First-principles data

RbHgF₂Br (space group P2₁/m) was studied in LDA, where its calculated band gap equals 2.5 eV.